formula, symmetry, theory, remark, formation energy per atom [eV/atom]
monoclinic Al2Sc5N7, No. 12, SCAN, doubtful: it includes the strain energy of another functional's geometry, -1.90